Compound	Space group	Case	Method	Remark	Result
Ni3Pt5(001) slab	P-1, no. 2	slab: large	DFT-r2SCAN	-	H adsorption energy (r2SCAN) -0.24 eV; S adsorption energy (r2SCAN) -0.97 eV; r²SCAN adsorption energy difference ΔE_H* − ΔE_S* 0.73 eV
Y11BeW12O48	P1	-	r2SCAN+U	the magnetic order is undecided	net magnetic moment μ 0.01 μB per atom
Al4HfCSe6	F-43m, no. 216	-	DFT-r2SCAN	-	volume 24.7 Å³ per atom
LiCe2Os3	C2/m, no. 12	-	DFT-r2SCAN	-	G 26 GPa; Young's modulus E 73 GPa
FeTaO4(100) slab	I41md, no. 109	-	DFT-r2SCAN	-	ionization potential (IP) 7.20 eV
Mo3NH3	R-3m	no spin	DFT-r2SCAN	-	volume 8.8 Å³ per atom
RhCuGa2	Cmme, no. 67	-	r2SCAN+rVV10	-	bulk modulus K 175 GPa
TiSn3O8	Cmmm	(110) surface	DFT-r2SCAN	-	surface formation energy 1.32 J m-2
Si2As2O7	P-1, no. 2	-	r2SCAN+rVV10	-	G 7 GPa; Young's modulus E 17 GPa
Ca2Y2HfCO2N2	R3m, no. 160	-	DFT-r2SCAN	-	formation enthalpy -2.19 eV per atom
ReOs	Pmma, no. 51	-	DFT-r2SCAN	-	net magnetic moment μ 0.00 μB per atom
Sc2InB3(0001) slab	P-3m1, no. 164	slab: large	the study of adsorption in BEEF-vdW (on RPBE's structures)	-	BEEF-vdW ensemble spread of the O* binding energy 0.25 eV
Lu6PtGe2Si8	Pmm2, no. 25	compare: mixture	RPBE	-	RPBE equilibrium volume 19.41 Å³ per atom; energy of formation E_f at the RPBE level -0.640 eV per atom
Mg10Ni5Sc4O21	C2/m, no. 12	-	DFT-HSE06	the magnetic order is undecided	magnetisation μ_0M 0.17 T; energy of the lowest non-ferromagnetic order relative to the ferromagnetic state -31 meV per magnetic atom
V3TcMn2	Cmmm	-	DFT-r2SCAN	-	crystallographic density D_x 7.42 g/cm^3; energy relative to competing phases 17 meV/atom; E_coh 4.74 eV per atom; DOS(E_F) 0.47 per eV per atom
Bi3NiGe2Sb3O18	P321, no. 150	-	DFT-r2SCAN	-	formation enthalpy -1.50 eV per atom